DFT results

At the r2SCAN meta-GGA level, Ag2Al2Ca (I4/mmm) shows a Ca 3d PDOS at EF (states/eV/Ca atom) of 0.49, an Ag 4d PDOS at EF (states/eV/Ag atom) of 0.076 and an Al 3p PDOS at EF (states/eV/Al atom) of 0.59.
According to r2SCAN meta-GGA, AsSc3Te2 (C2/m) has a Sc 3d PDOS at EF (states/eV/Sc atom) of 1.03, an As 4s PDOS at EF (states/eV/As atom) of 0.004, an As 4p PDOS at EF (states/eV/As atom) of 0.035, a Te 5s PDOS at EF (states/eV/Te atom) of 0.004 and a Te 5p PDOS at EF (states/eV/Te atom) of 0.065.
At the r2SCAN meta-GGA level, Ba2InSn6 (P-3m1) shows a Ba 5d PDOS at EF (states/eV/Ba atom) of 0.33, an In 5s PDOS at EF (states/eV/In atom) of 0.13, an In 5p PDOS at EF (states/eV/In atom) of 0.25, a Sn 5s PDOS at EF (states/eV/Sn atom) of 0.050 and a Sn 5p PDOS at EF (states/eV/Sn atom) of 0.36.
At the r2SCAN meta-GGA level, Ga2Pd5Sc (I4/mmm) shows a Sc 3d PDOS at EF (states/eV/Sc atom) of 0.24, a Pd 4d PDOS at EF (states/eV/Pd atom) of 0.16, a Ga 4s PDOS at EF (states/eV/Ga atom) of 0.029 and a Ga 4p PDOS at EF (states/eV/Ga atom) of 0.24.
At the r2SCAN meta-GGA level, Ca2AgAl7 (P4mm) shows a Ca 3d PDOS at EF (states/eV/Ca atom) of 0.24, an Ag 4d PDOS at EF (states/eV/Ag atom) of 0.036 and an Al 3p PDOS at EF (states/eV/Al atom) of 0.19.
According to r2SCAN meta-GGA, AgAu2Pd (P4/mmm) has a Pd 4d PDOS at EF (states/eV/Pd atom) of 0.51, an Ag 4d PDOS at EF (states/eV/Ag atom) of 0.038 and an Au 5d PDOS at EF (states/eV/Au atom) of 0.12.
According to r2SCAN meta-GGA, Co9ScTi2 (R-3m) has a Sc 3d PDOS at EF (states/eV/Sc atom) of 0.53, a Ti 3d PDOS at EF (states/eV/Ti atom) of 0.93 and a Co 3d PDOS at EF (states/eV/Co atom) of 0.89.
At the r2SCAN meta-GGA level, Sr2Ag7In (P-4m2) shows a Sr 4d PDOS at EF (states/eV/Sr atom) of 0.46, an Ag 4d PDOS at EF (states/eV/Ag atom) of 0.040, an In 5s PDOS at EF (states/eV/In atom) of 0.076 and an In 5p PDOS at EF (states/eV/In atom) of 0.75.
At the r2SCAN meta-GGA level, ZrTi2Fe4As4 (Pm) shows a Zr 4d PDOS at EF (states/eV/Zr atom) of 0.42, a Ti 3d PDOS at EF (states/eV/Ti atom) of 0.66, a Fe 3d PDOS at EF (states/eV/Fe atom) of 0.51, an As 4s PDOS at EF (states/eV/As atom) of 0.008 and an As 4p PDOS at EF (states/eV/As atom) of 0.090.
According to r2SCAN meta-GGA, CaCuNi (Cm) has a Ca 3d PDOS at EF (states/eV/Ca atom) of 0.23, a Ni 3d PDOS at EF (states/eV/Ni atom) of 0.70 and a Cu 3d PDOS at EF (states/eV/Cu atom) of 0.11.
According to r2SCAN meta-GGA, YPdGa3 (Pnma) has an Y 4d PDOS at EF (states/eV/Y atom) of 0.64, a Pd 4d PDOS at EF (states/eV/Pd atom) of 0.17, a Ga 4s PDOS at EF (states/eV/Ga atom) of 0.035 and a Ga 4p PDOS at EF (states/eV/Ga atom) of 0.27.
At the r2SCAN meta-GGA level, NbTiVZn (P4mm) shows a Ti 3d PDOS at EF (states/eV/Ti atom) of 1.09, a Nb 4d PDOS at EF (states/eV/Nb atom) of 0.95, a V 3d PDOS at EF (states/eV/V atom) of 1.34 and a Zn 3d PDOS at EF (states/eV/Zn atom) of 0.020.
According to r2SCAN meta-GGA, La6Ag2Zn (P-3m1) has a La 5d PDOS at EF (states/eV/La atom) of 1.01, a La 4f PDOS at EF (states/eV/La atom) of 0.12, an Ag 4d PDOS at EF (states/eV/Ag atom) of 0.084 and a Zn 3d PDOS at EF (states/eV/Zn atom) of 0.007.
According to r2SCAN meta-GGA, La3Ag2N (Cmmm) has a La 5d PDOS at EF (states/eV/La atom) of 0.83, a La 4f PDOS at EF (states/eV/La atom) of 0.094, an Ag 4d PDOS at EF (states/eV/Ag atom) of 0.036 and a N 2p PDOS at EF (states/eV/N atom) of 0.072.
According to r2SCAN meta-GGA, La2NiPt4Sn3 (P-4m2) has a La 5d PDOS at EF (states/eV/La atom) of 0.73, a La 4f PDOS at EF (states/eV/La atom) of 0.096, a Ni 3d PDOS at EF (states/eV/Ni atom) of 1.70, a Pt 5d PDOS at EF (states/eV/Pt atom) of 0.37, a Sn 5s PDOS at EF (states/eV/Sn atom) of 0.043 and a Sn 5p PDOS at EF (states/eV/Sn atom) of 0.52.
At the r2SCAN meta-GGA level, Ca6SnZn5 (Immm) shows a Ca 3d PDOS at EF (states/eV/Ca atom) of 0.51, a Zn 3d PDOS at EF (states/eV/Zn atom) of 0.005, a Sn 5s PDOS at EF (states/eV/Sn atom) of 0.032 and a Sn 5p PDOS at EF (states/eV/Sn atom) of 0.33.
At the r2SCAN meta-GGA level, Al3Ni2Rh (P4/mmm) shows a Ni 3d PDOS at EF (states/eV/Ni atom) of 0.49, a Rh 4d PDOS at EF (states/eV/Rh atom) of 0.31 and an Al 3p PDOS at EF (states/eV/Al atom) of 0.21.
At the r2SCAN meta-GGA level, GaV7 (I4/mmm) shows a V 3d PDOS at EF (states/eV/V atom) of 0.78, a Ga 4s PDOS at EF (states/eV/Ga atom) of 0.019 and a Ga 4p PDOS at EF (states/eV/Ga atom) of 0.24.
At the r2SCAN meta-GGA level, Y2Al (Pnma) shows an Y 4d PDOS at EF (states/eV/Y atom) of 0.93 and an Al 3p PDOS at EF (states/eV/Al atom) of 0.30.
At the r2SCAN meta-GGA level, Ti5PtSb3 (P63/mcm) shows a Ti 3d PDOS at EF (states/eV/Ti atom) of 0.87, a Pt 5d PDOS at EF (states/eV/Pt atom) of 0.25, a Sb 5s PDOS at EF (states/eV/Sb atom) of 0.012 and a Sb 5p PDOS at EF (states/eV/Sb atom) of 0.088.
At the r2SCAN meta-GGA level, Mg5Pd4Rh (P4/mmm) shows a Rh 4d PDOS at EF (states/eV/Rh atom) of 0.23 and a Pd 4d PDOS at EF (states/eV/Pd atom) of 0.13.
According to r²SCAN+rVV10, BaCe2Se3 (P-3m1) has a Ba 5d PDOS at EF (states/eV/Ba atom) of 0.56, a Ce 5d PDOS at EF (states/eV/Ce atom) of 0.73, a Ce 4f PDOS at EF (states/eV/Ce atom) of 0.78 and a Se 4p PDOS at EF (states/eV/Se atom) of 0.035.
According to r2SCAN meta-GGA, Ir4La2NiSi3 (P-4m2) has a La 5d PDOS at EF (states/eV/La atom) of 0.49, a La 4f PDOS at EF (states/eV/La atom) of 0.074, a Ni 3d PDOS at EF (states/eV/Ni atom) of 1.02, an Ir 5d PDOS at EF (states/eV/Ir atom) of 0.35 and a Si 3p PDOS at EF (states/eV/Si atom) of 0.28.
At the r2SCAN meta-GGA level, Ge4IrPt3Y2 (P-4m2) shows an Y 4d PDOS at EF (states/eV/Y atom) of 0.73, an Ir 5d PDOS at EF (states/eV/Ir atom) of 0.44, a Pt 5d PDOS at EF (states/eV/Pt atom) of 0.23, a Ge 4s PDOS at EF (states/eV/Ge atom) of 0.065 and a Ge 4p PDOS at EF (states/eV/Ge atom) of 0.30.
At the r2SCAN meta-GGA level, Cu4PtZr (F-43m) shows a Zr 4d PDOS at EF (states/eV/Zr atom) of 0.28, a Pt 5d PDOS at EF (states/eV/Pt atom) of 0.095 and a Cu 3d PDOS at EF (states/eV/Cu atom) of 0.093.
According to r2SCAN meta-GGA, MgPt6Sb (P4/mmm) has a Pt 5d PDOS at EF (states/eV/Pt atom) of 0.62, a Sb 5s PDOS at EF (states/eV/Sb atom) of 0.001 and a Sb 5p PDOS at EF (states/eV/Sb atom) of 0.055.
According to r2SCAN meta-GGA, Al5PdTi (P4/mmm) has a Ti 3d PDOS at EF (states/eV/Ti atom) of 1.33, a Pd 4d PDOS at EF (states/eV/Pd atom) of 0.12 and an Al 3p PDOS at EF (states/eV/Al atom) of 0.21.
At the r2SCAN meta-GGA level, Ge2Rh3Zr (P63/mmc) shows a Zr 4d PDOS at EF (states/eV/Zr atom) of 0.60, a Rh 4d PDOS at EF (states/eV/Rh atom) of 0.21, a Ge 4s PDOS at EF (states/eV/Ge atom) of 0.022 and a Ge 4p PDOS at EF (states/eV/Ge atom) of 0.15.
According to r2SCAN meta-GGA, Ga9ScY2 (P4/mmm) has an Y 4d PDOS at EF (states/eV/Y atom) of 0.45, a Sc 3d PDOS at EF (states/eV/Sc atom) of 0.58, a Ga 4s PDOS at EF (states/eV/Ga atom) of 0.11 and a Ga 4p PDOS at EF (states/eV/Ga atom) of 0.26.
According to r2SCAN meta-GGA, IrMg4Pt3 (P4/mmm) has an Ir 5d PDOS at EF (states/eV/Ir atom) of 0.21 and a Pt 5d PDOS at EF (states/eV/Pt atom) of 0.14.
According to r2SCAN meta-GGA, Au4CaSr3 (Im-3m) has a Sr 4d PDOS at EF (states/eV/Sr atom) of 0.84, a Ca 3d PDOS at EF (states/eV/Ca atom) of 0.68 and an Au 5d PDOS at EF (states/eV/Au atom) of 0.048.
At the r2SCAN meta-GGA level, Ag5InLa12 (Immm) shows a La 5d PDOS at EF (states/eV/La atom) of 1.43, a La 4f PDOS at EF (states/eV/La atom) of 0.13, an Ag 4d PDOS at EF (states/eV/Ag atom) of 0.080, an In 5s PDOS at EF (states/eV/In atom) of 0.028 and an In 5p PDOS at EF (states/eV/In atom) of 0.36.